Simulation summary

- BaSrAg2 (P4/nmm): the learned potential PET-MAD, at its own relaxed structure and not DFT's volume, as a learned potential alone relaxes it 36.38 Å³ per atom, formation energy, as a learned potential alone relaxes it -0.006 eV per atom, energy above rivals, as a learned potential alone relaxes it 292 meV per atom
- TlAg3O4 (Fm-3m): DFT-r2SCAN volume 15.6 Å³/atom